Within PBE+D3(BJ), AuBr (space group P42/ncm) (-1.5% uniaxial strain along [100]) is found to have a lowest optical-branch frequency at the BZ center (negative for an imaginary mode) of 21.24 1/cm.
Within PBE, thortveitite-type indium disilicate is found to have a lowest optical-branch frequency at the BZ center (negative for an imaginary mode) of 101.9 1/cm.
RbSnBr2I (space group P4/mmm) was studied in PBE, where its lowest optical-branch frequency at the BZ center (negative for an imaginary mode) equals -34.13 1/cm.
Within MACE-MPA-0 (machine-learned potential), ScSr2TaO6 (space group Pmm2) is found to have a lowest optical-branch frequency at the BZ center (negative for an imaginary mode) of -56.38 1/cm.
Within GFN1-xTB (tight binding), Co3PtSi4 (space group R3) is found to have a lowest optical-branch frequency at the BZ center (negative for an imaginary mode) of 92.54 1/cm.
Within PBE, AgBiO2 (space group C2/c) (cell parameters taken from NaBiO2) is found to have a lowest optical-branch frequency at the BZ center (negative for an imaginary mode) of 51.90 1/cm.
platinum monosulfide (space group P4_2/mmc) ((001) in-plane biaxial strain of +1.5%, no out-of-plane cell relaxation) was studied in GFN1-xTB (tight binding) (remark: doubtful: it relaxed to a cell whose proportions differ from the given one's by over 8%), where its lowest optical-branch frequency at the BZ center (negative for an imaginary mode) equals 75.76 1/cm.
AgAuCuSn (space group P3m1) was studied in PET-MAD-S 1.6 (machine-learned potential), where its lowest optical-branch frequency at the BZ center (negative for an imaginary mode) equals 39.06 1/cm.
Within PBEsol, gallium-I (-1% [010] uniaxial strain) is found to have a lowest optical-branch frequency at the BZ center (negative for an imaginary mode) of 67.24 1/cm.
Within LDA, LiNiAl2 (space group Fm-3m) (under an applied pressure of 8 GPa) is found to have a lowest optical-branch frequency at the BZ center (negative for an imaginary mode) of 255.9 1/cm.
Within SevenNet-0 (machine-learned potential), ordered ZnGa1.5Al0.5O4 (space group R-3m) is found to have a lowest optical-branch frequency at the BZ center (negative for an imaginary mode) of 115.8 1/cm.
Within PET-OMat-S (machine-learned potential), HfNb3 (space group P4/mmm) is found to have a lowest optical-branch frequency at the BZ center (negative for an imaginary mode) of 86.28 1/cm.
Within MACE-MPA-0 (machine-learned potential), gold dioxide (space group P4_2/mnm) is found to have a lowest optical-branch frequency at the BZ center (negative for an imaginary mode) of -44.79 1/cm.
MnFeSi4 (space group I422) was studied in MACE-MPA-0 (machine-learned potential), where its lowest optical-branch frequency at the BZ center (negative for an imaginary mode) equals 118.2 1/cm.
Within Stillinger-Weber (force field), a sheet of WTe2 (-0.8% biaxial strain in its plane) is found to have a lowest optical-branch frequency at the BZ center (negative for an imaginary mode) of 111.2 1/cm.
Within PET-OMAD-S (machine-learned potential), K2PbPBr (space group Cmmm) is found to have a lowest optical-branch frequency at the BZ center (negative for an imaginary mode) of 28.69 1/cm.
ordered GaTe0.5Se0.5 (space group P-6m2) (under an applied pressure of 8 GPa) was studied in MACE-MPA-0+D3(BJ) (machine-learned potential), where its lowest optical-branch frequency at the BZ center (negative for an imaginary mode) equals 17.57 1/cm.
A sheet of Mg2PBr was studied in RPBE, where its lowest optical-branch frequency at the BZ center (negative for an imaginary mode) equals 55.97 1/cm.
LiCrAsCl (space group P3m1) was studied in PBE, where its lowest optical-branch frequency at the BZ center (negative for an imaginary mode) equals 100.5 1/cm.
Mo2SSe3 (space group P-3m1) was studied in PBE+D3(BJ), where its lowest optical-branch frequency at the BZ center (negative for an imaginary mode) equals 21.05 1/cm.
Within PBE, Ga3PAs2 (space group P3m1) (biaxially strained by -1.5% in the (0001) plane) is found to have a lowest optical-branch frequency at the BZ center (negative for an imaginary mode) of 55.94 1/cm.
Within PBEsol, hexagonal diamond silicon (space group P6_3/mmc) (biaxially strained by +1% in the (10-10) plane) is found to have a lowest optical-branch frequency at the BZ center (negative for an imaginary mode) of 98.33 1/cm.
TaNbC2 (space group Pmm2) (on the lattice of TaNbN2) was studied in PET-OMat-S (machine-learned potential), where its lowest optical-branch frequency at the BZ center (negative for an imaginary mode) equals 117.8 1/cm.
YLi3 (space group Fm-3m) was studied in SevenNet-0 (machine-learned potential), where its lowest optical-branch frequency at the BZ center (negative for an imaginary mode) equals 158.3 1/cm.